DFT results

[r2SCAN] GePd5Sc6 in Immm, No. 71: bare Drude plasma energy = 4.41 eV, smallest eigenvalue of the unscreened plasma frequency tensor = 4.07 eV, lowest volume plasmon energy Ep = 12.38 eV, −Re(ε)/Im(ε) at a wavelength of 633 nm = 0.57, solar energy absorption of an opaque layer = 41 %, luminous transmittance of a 10 nm thick film = 55 %